1. bixbyite In2O3 (space group Ia-3, cubic), migration of the cobalt interstitial, +2 charge state, unpaired electrons: 3: r²SCAN migration barrier (in all three dimensions) 0.72 eV
2. AuAlTe2 (space group Cc, monoclinic): r2SCAN+rVV10 exfoliation energy 16.7 meV/Å², exfoliation energy 85 meV/atom, layer ionisation energy 5.25 eV, layer electron affinity 3.24 eV
3. Ge3N4 (space group P31c, trigonal), excess electron self-trapped as a small polaron: r²SCAN (remark: no self-trapped carrier was found) trapping energy 0.00 eV
4. In6WO12 (space group R-3), F on O's site, site 18f at 0.02 0.18 0.88: HSE06 (remark: further charges may be stable) transition level above valence band (+1/0) 3.70 eV, transition level below conduction band (+1/0) 0.06 eV
5. Zn2SnSiP4 (space group I-4, tetragonal), tin-site vacancy: r2SCAN with HSE06 band edges (remark: further charges may be stable) zero phonon line (electron capture at charge +1) 1.09 eV, relaxation energy (electron capture at charge +1) 0.48 eV, mean phonon energy (electron capture at charge +1) 26 meV, lower bound on the Huang Rhys factor (electron capture at charge +1) 18.1, classical barrier to nonradiative capture (electron capture at charge +1) 0.20 eV, emission peak if radiative (electron capture at charge +1) 0.62 eV
6. Ag2In2Te3S (space group C2, monoclinic), indium-on-silver antisite defect, growth conditions most conducive to defect formation: r2SCAN+rVV10 with HSE06 band edges (remark: further charges may be stable) formation energy with Fermi level in mid gap 0.80 eV
7. W3Fe3N (space group Fd-3m), (110) surface, ending in half a plane of Fe over W2Fe3N: r²SCAN work function 4.20 eV
8. LaHI2 (space group R3m): r2SCAN+rVV10 exfoliation energy 13.6 meV/Å², exfoliation energy 52 meV/atom, layer ionisation energy 6.78 eV